pristine Cu(111), (1-ethyl-1,4-cyclohexadiene)(ethylbenzene)ruthenium adsorbed on a full inhibitor layer of aniline (bound by aniline → C6H6N* + ½ H2; 5.4 per nm²), 1.48 nm² cell / optB88-vdW//r²SCAN+rVV10 (remark: not checked against measurements) / energy change on adsorption of the intact molecule (negative if bound) -0.92 eV
pristine Pt(111), tris(acetylacetonato)ruthenium adsorbed, 1.67 nm² cell / r²SCAN+rVV10 (remark: its electronic state is in doubt; the adsorbed molecule has a nearly broken bond) / energy change on adsorption of the intact molecule (negative if bound) -3.05 eV
pristine Mo(110), MoCl5 adsorbed on a full inhibitor layer of (dimethylamino)dimethyl(3,3,3-trifluoropropyl)silane (bound by SiMe2(C2H4CF3)(NMe2) → SiC7H15NF3* + ½ H2; 2.0 per nm²), less one molecule per cell,, 1.54 nm² cell / r²SCAN+rVV10 (remark: not checked against measurements) / energy change on adsorption of the intact molecule (negative if bound) -6.88 eV
amorphous InGaZnO4 with 6.9 OH/nm², tricarbonyl(trimethylenemethane)ruthenium adsorbed on a full inhibitor layer of aniline (bound by aniline + OH* → C6H6N* + H2O; 4.3 per nm²), less one molecule per cell,, 1.16 nm² cell / rev-vdW-DF2//r²SCAN+rVV10 (remark: not checked against measurements; one patch of a glass that a learned potential made; the slab has a lower form) / energy change on adsorption of the intact molecule (negative if bound) -0.57 eV
bare Co(0001), bis(cyclopentadienyl)ruthenium adsorbed, 0.84 nm² cell / r²SCAN+rVV10 (remark: crowded by its periodic images; the adsorbed molecule has a nearly broken bond) / energy change on adsorption of the intact molecule (negative if bound) -1.51 eV
methylated amorphous SiO2 (a model of SiOCH), with 2.8 Si-CH3 and 1.4 OH per nm², carrying the product of O-H* + Mo(NMe2)4 → O-Mo(NMe2)3* + HNMe2, H2 adsorbed, 1.45 nm² cell / HSE06-D3(BJ)//r²SCAN+rVV10 (remark: not checked against measurements; a bond of the adsorbed molecule is much longer than in the gas; one patch of a glass that a learned potential made; the slab may have a lower form) / energy change on adsorption of the intact molecule (negative if bound) -0.03 eV
β-Si3N4(0001) (surface coverage per nm²: 6.0 Cl, 6.0 NH), tetrakis(ethylmethylamido)hafnium adsorbed, 1.50 nm² cell / HSE06-D3(BJ)//r²SCAN+rVV10 (remark: not checked against measurements) / energy change on adsorption of the intact molecule (negative if bound) -0.78 eV
pristine Ru(0001), (cyclopentadienyl)tris(dimethylamido)hafnium adsorbed on a full inhibitor layer of (dimethylamino)dimethyl(octyl)silane (bound by SiMe2(nOct)(NMe2) → SiC12H28N* + ½ H2; 1.9 per nm²), less one molecule per cell,, 1.57 nm² cell / r²SCAN+rVV10 (remark: not checked against measurements; a better pose may have been missed; the inhibitors move aside, over an unknown barrier; the reference layer relaxed to a lower form) / energy change on adsorption of the intact molecule (negative if bound) -1.33 eV
amorphous HfO2 with 6.7 OH/nm², tetrakis(dimethylamido)hafnium adsorbed on a full inhibitor layer of p-toluidine (bound by toluidine + OH* → C7H8N* + H2O; 4.2 per nm²), less one molecule per cell,, 1.19 nm² cell / optB88-vdW//r²SCAN+rVV10 (remark: not checked against measurements; one patch of a glass that a learned potential made) / energy change on adsorption of the intact molecule (negative if bound) -1.17 eV
pristine (100) surface of TiN, H2 adsorbed on a full inhibitor layer of benzenethiol (bound by PhSH → C6H5S* + ½ H2; 2.8 per nm²), 1.78 nm² cell / r²SCAN+rVV10 (remark: this method missed its lab check on layers' densities and losses) / energy change on adsorption of the intact molecule (negative if bound) -0.19 eV
pristine Rh(111), tetrakis(dimethylamido)hafnium adsorbed, 0.99 nm² cell / rev-vdW-DF2//r²SCAN+rVV10 (remark: this method missed its lab check on desorption; crowded by its periodic images; its electronic state is in doubt; r2SCAN+rVV10's magnetism here may be an artefact) / energy change on adsorption of the intact molecule (negative if bound) -3.28 eV
amorphous MoO3 with an OH density of 4.1 nm⁻², as a model of native Mo oxide, MoO2Cl2 adsorbed on a full inhibitor layer of pyridine (bound by pyridine → C5H4N* + H*; 2.0 per nm²), 1.46 nm² cell / optB88-vdW//r²SCAN+rVV10 (remark: not checked against measurements; a structure isn't fully relaxed; its electronic state is in doubt; one patch of a glass that a learned potential made) / energy change on adsorption of the intact molecule (negative if bound) -1.80 eV